β′-AgZn (space group Pm-3m)
functional: DFT (PBEsol)
near-Fermi-level density of states (DOS, window half-width ≈ 0.2 eV): 0.244 states/eV per atom
mean magnitude of the group velocity on the Fermi surface: 14.08 10⁵ m/s

WNbIrPt (space group Pmm2)
functional: DFT (PBE)
near-Fermi-level density of states (DOS, window half-width ≈ 0.2 eV): 0.704 states/eV per atom
mean magnitude of the group velocity on the Fermi surface: 4.318 10⁵ m/s